wet hydrolysis step breaking the Si–C bond of Si(OH)$_3$–CH$_2$F, a low-k film cluster model with or without prior plasma exposure, extra explicit H2O: 3, medium: pure water, mechanism: associative by ωB97M-V/C-PCM//B3LYP-D4 (remark: this method missed its lab check; the change with temperature is unreliable) -> log10 of the pseudo-first-order Eyring rate constant per bond in s⁻¹ at 80 °C in pure water -15.5, log10 of the pseudo-first-order Eyring rate constant per bond in s⁻¹ at 160 °C in pure water -12.0
bare (1$\bar{1}$02)-oriented α-Al$_2$O$_3$ surface, etch step *OH + *OH → *O + H2O(g) (H2O forming from OH and a neighbouring OH; once the site has reacted with 2 HF), supercell cross-section 1.22 nm² by r2SCAN+rVV10 (remark: not checked against measurements; a better way to the gas may need less; the product is barely a minimum) -> desorption energy of the gas-phase product 2.48 eV
m-HfO$_2$ ($\bar{1}$01) slab in vacuum (P21/c, 8 cation layers), HCl adsorbed on both faces, 3 per 35 Å² on each by one-shot HSE06 on r2SCAN+rVV10 orbitals and geometries (remark: not checked against measurements; some molecules are loosely bound and turn easily; sensitive to the arrangement of H) -> ionisation energy minus that of the adsorbate-free film (taken from the bulk valence band edge, mean of both sides) 1.75 eV
gas-phase dissociation CoF(iPr-amd)⁺ → Co(iPr-amd)⁺ + F, iPr-amd: N,N'-diisopropylacetamidinato by ωB97M-V//ωB97X-D3(BJ) (remark: not checked against measurements; a ground state's spin is unsure) -> ΔE$_{diss}$(0 K) 3.86 eV
argutite (GeO$_2$), Cd substituting for Ge, net spin moment: 1 μB for charge -1, 0 μB for charge -2 by r²SCAN (remark: such values missed their lab check) -> E$_{rel}$ (q = -1, from the q = -2 geometry) 0.64 eV, Huang-Rhys parameter for charge state -1, from the relaxed geometry of charge state -2 8.9, effective phonon energy ħΩ in charge state -1, along the -1/-2 configuration coordinate 59 meV, E$_{rel}$ (q = -2, from the q = -1 geometry) 0.69 eV, Huang-Rhys parameter for charge state -2, from the relaxed geometry of charge state -1 9.5, effective phonon energy ħΩ in charge state -2, along the -1/-2 configuration coordinate 63 meV
reaction 2 Ni(iPr-amd)2(g) + 1/2 Si2Cl6(g) + 15/2 H2(g) → Ni2Si(s) + 4 CH3CH(CH3)NCHCH3(g) + 4 CH3CHCH2(g) + 3 HCl(g) + 4 NH3(g), iPr-amd: N,N'-diisopropylacetamidinate by r2SCAN+rVV10//rev-vdW-DF2 (remark: this method missed its lab check, putting depositions too far uphill) -> reaction energy without zero-point or thermal corrections 0.17 eV, thermodynamic driving force as ΔG of reaction at 200 °C, each gas at 1 bar -4.76 eV, thermodynamic driving force as ΔG of reaction at 300 °C, each gas at 1 bar -5.87 eV, thermodynamic driving force as ΔG of reaction at 400 °C, each gas at 1 bar -6.94 eV
Si(100)-(2×1) with F-saturated dimers (1 F on each dimer Si), one impact of a neutral 25 eV Ne atom, incident along the surface normal, aim point 0.1 Å from the topmost Si, trajectory 0.59 Å from F (1.5 Å above the top) and 0.10 Å from a top Si, T = 0 K by r2SCAN molecular dynamics (remark: one trajectory, not a mean) -> max. Ne depth relative to the highest host atom (positive below, negative above) -1.51 Å, minimum over time of the distance from the projectile to the nearest F atom 1.31 Å, minimum over time of the distance from the projectile to the nearest Si atom 1.92 Å, highest single-atom silicon recoil energy in the target 7.52 eV, highest single-atom fluorine recoil energy in the target 15.07 eV
Si$_3$Ge (P-4m2) with a substitutional Ga concentration of 1.9×10²⁰/cm³ (1.56% of Ge lattice sites), chemically ordered alloy, periodic neutral impurities, r2SCAN lattice of the undoped host, spin-orbit coupling neglected by TASK on r2SCAN geometries (remark: not checked against measurements) -> valence band maximum minus Fermi energy for the pristine crystal with an equal number of holes in the rigid-band picture 0.138 eV, density of states at the Fermi energy for a rigid-band model of the pristine host with equal hole density 2.3e+21 per eV per cm³
P21/c-phase Hf$_{0.5}$Zr$_{0.5}$O$_2$ doped with lanthanum (6.25% of cations), with oxygen vacancies on 1.56% of oxygen sites for charge compensation and on another 3.12% without compensation, fully relaxed, single Hf$_{15}$Zr$_{15}$La$_2$O$_{61}$ SQS by r2SCAN+rVV10 (remark: not checked against measurements) -> energy relative to the polar orthorhombic Pca2_1 phase -6.9 meV per formula unit
In-Ga-O in the amorphous phase (In:Ga at. ratio 1:5), Ga atom (bonded to 4 O at 1.83 to 1.85 Å), pristine, quenched model 6 by HSE06 on r2SCAN geometries (remark: such values missed their lab check; a learned potential made the glass) -> ⁷¹Ga NMR quadrupolar coupling parameter C_Q 5.6 MHz
am-Ga$_2$O$_3$, O atom (bonded to 3 Ga; 3.91 Å from the defect) at interstitial H (charge +1; as a hydroxyl; nearest metals Ga at 2.3 Å, Ga at 2.3 Å, Ga at 2.5 Å, Ga at 2.5 Å and Ga at 3.1 Å) by r²SCAN (remark: such values missed their lab check; a learned potential made the glass) -> ¹⁷O C_Q 4.32 MHz, quadrupolar asymmetry 0.66
cubic SiC (#216), under [111] uniaxial compressive stress by GGA-PBEsol -> σ$_{true}$ (compression positive) at compressive strain ε = 0.8% 4.31 GPa, σ$_{true}$ (compression positive) at compressive strain ε = 2% 11.0 GPa, σ$_{true}$ (compression positive) at compressive strain ε = 4% 22.7 GPa, σ$_{true}$ (compression positive) at compressive strain ε = 6% 34.8 GPa, σ$_{true}$ (compression positive) at compressive strain ε = 8% 47.3 GPa, σ$_{true}$ (compression positive) at compressive strain ε = 10% 59.9 GPa
interstitial H near the interface of HfO2 on In-terminated InP(001), 6.2 Å into the InP from interface 2, the lower cation-terminated (001) face of InP against HfO2, bonded to 1 P at charge +1, bonded to 1 In at charge -1 by HSE (remark: one site in one model; a metastable level; its depth differs with its charge; this method missed its lab check) -> 0/-1 CTL relative to the InP VBM 0.94 eV, E$_{CBM}$(InP) − ε(0/-1) 0.38 eV, (0/-1) charge transition level above the VBM of amorphous HfO$_2$ 2.46 eV, trap depth below the conduction band of amorphous HfO$_2$, 0/-1 transition 3.10 eV
single Cl atom inserted into amorphous TaC, in one cell, at the most stable site, with nearby atoms Ta 2.44, Ta 2.56, Ta 2.64, C 2.69 Å away, without zero-point energy by RPBE on rescaled r2SCAN geometries (remark: not checked against measurements; a site's energy may be too low, if the glass itself settled; a most stable site has a host atom moved to another place, and a lower one may have been missed; a learned potential made the glass) -> energy of solution per solute atom at the most favorable site with respect to gas-phase Cl$_2$ 0.68 eV
α-quartz SiO$_2$(10$\bar{1}$0) with 7.6 vicinal silanols per nm², etch step (*O)3Si(OH) + HF(g) + NH3(g) → (*O)3SiF + H2O(g) + NH3(g) (HF replacing OH, with NH3 as the proton's relay), supercell cross-section 1.31 nm² by r2SCAN+rVV10 (remark: a proton is already shared or passed in the adsorbed state) -> zero-point contribution to the pre-reaction co-adsorption energy of the two molecules 0.24 eV
VSi2 (P6222), free-standing 0.82 nm diameter [0001] nanowire, 27 atoms per repeat, as V9Si18 by RPBE on rescaled r2SCAN geometries (remark: this method missed its lab check on elements' work functions) -> work function Φ 4.22 eV